amorphous indium gallium zinc oxide with an atomic ratio of In:Ga:Zn = 1:4:1, Ga atom (with a share of the trapped electrons; neighbours O at 1.88, 1.89 and 1.93 Å; nearest metal Ga at 2.60 Å; 1.42 Å from the defect) at an O vacancy (charge 0; the missing O was bonded to 3 Ga; nearest metals Ga at 1.4 Å, Ga at 1.7 Å, Ga at 2.4 Å, Ga at 3.5 Å and In at 3.6 Å) by r2SCAN meta-GGA (remark: a learned potential made the glass) => gain of s electrons in the atom's sphere (relative to the same atom without the defect) 0.08
amorphous indium-zinc oxide (1:3 In:Zn), In atom (with a share of the trapped electrons; neighbours O at 2.19, 2.21, 2.24 and 2.36 Å; H at 2.32 Å; nearest metal In at 2.88 Å; 2.06 Å from the defect) at an O vacancy holding one H (charge -1; as H on metal; the missing O was bonded to 2 In and 1 Zn; nearest metals Zn at 1.9 Å, In at 2.1 Å, In at 2.2 Å, Zn at 2.6 Å and Zn at 2.9 Å) by r2SCAN meta-GGA (remark: a learned potential made the glass; it may ionize in a larger cell; metals trap two of the electrons, and in HSE06 such forms are almost never as stable as charge +1) => gain of s electrons in the atom's sphere (relative to the same atom without the defect) 0.13